Computed values

1. CaY2BeO5 in #33: DD-r²SCANH with spin-orbit coupling computed band gap 6.9 eV
2. FeCo4Al(101) slab in #12, slab: large: learned potential, on a structure that it relaxed and DFT didn't oxygen adsorption energy predicted by a machine-learning interatomic potential on a structure optimised by the potential rather than by DFT -0.81 eV
3. CuGa3As2Se2 in #115: r²SCANh computed band gap 0.9 eV
4. BaSrZr2O6 in #65: DFT-r2SCAN computed band gap 3.7 eV
5. Ag16In15SbSe16S16(021) slab in #5: DFT-r2SCAN specific surface energy 0.4 J m⁻²
6. KTeF5 in Pbcm: DFT-HSE06 computed minimum vertical gap between the valence and conduction bands 7.02 eV, computed SOC-corrected band gap 6.80 eV
7. Zn2PN3 in Cmc21: DFT-r2SCAN optical dielectric constant calculated with r2SCAN 5.01
8. ZnBeSe2(110) slab in #122: the study of adsorption in HSE06+D4 (starting from r²SCAN+rVV10's structures) adsorption energy of oxygen from HSE06 with the D4 dispersion correction 1.41 eV, adsorption energy of sulfur from HSE06 with the D4 dispersion correction 0.60 eV, difference in adsorption energies ΔE_ads(O) − ΔE_ads(S) from D4-corrected HSE06 0.805 eV
9. Hf5ZrN5 in #12, oxygen interstitial (O_i): DFT-r2SCAN ΔM_tot of the cell on adding one O atom 0.00 μ_B
10. Zr15IrSi16 in #5: DFT-r2SCAN mass per unit volume 5.99 g/cc, E_compound − E_competing phases 81 meV/atom, atomization energy per atom 6.11 eV atom⁻¹, density of states at the Fermi energy 0.36 per eV per atom
11. V6CoSi in #200, treated as non-magnetic: DFT-r2SCAN cell volume per atom 13 Å^3/atom
12. Sb3AsS6 in #26, substitutional chlorine impurity at the sulfur site (Cl_S): the study of a defect (r²SCAN+rVV10, against HSE06's band edges) defect formation energy E_f (EF at midgap, most favorable chemical potentials) -0.15 eV
13. Ni2B in I4/mcm, interstitial F: DFT-r2SCAN single-atom fluorine binding energy in the host -2.78 eV, relaxation volume of one F interstitial 15.3 Å3, ΔM_tot of the cell on adding one F atom 0.00 μ_B
14. LaDyO3(121) slab in #62: DFT-r2SCAN specific surface energy 1.1 J m⁻²
15. hollandite TiO2(110) slab in #87: DFT-r2SCAN specific surface energy 0.4 J m⁻² [measured: TiO2 (rutile, P42/mnm): mean surface energy = 2.2 J/m² (anhydrous surface)]
16. AgSbTe2 in #166: r²SCAN+rVV10 magnetization M 0.0 μB/atom